crystal & system & functional & remark & lattice constant a [Å] \\
\hline
ZB Al$_{0.67}$Sc$_{0.33}$N containing 2.08% zinc and 2.08% titanium (cation basis) & fully relaxed Al$_{30}$Sc$_{16}$TiZnN$_{48}$ supercell, one special quasi-random structure & LDA & not checked against measurements & 4.503 \\